DFT (PBEsol) predicts that NaRuBi2O6 in R3 has an E_f of -1.3 eV/atom.